Formula & Symmetry & Theory & Remark & ΔE_f [eV atom⁻¹] \\
\hline
NaBiSSe & Pmn2_1, No. 31 & GGA-PBEsol & doubtful: it includes the strain energy of another functional's geometry & -0.57 \\